With r2SCAN+rVV10, we obtain for a C atom (bonded to 3 H and N; one of 6 alike) of intact adsorbed ZrCp(NMe2)3 on clean CoSi2(111) surface with Si–Co–Si trilayer termination (coverage 0.91 per nm²) an internuclear distance of the carbon-hydrogen bond of 1.09 angstrom, an internuclear distance of the carbon-nitrogen bond of 1.48 angstrom and a height z (z = 0 at the top heavy atom of the adsorbate-free surface) of 2.4 angstrom.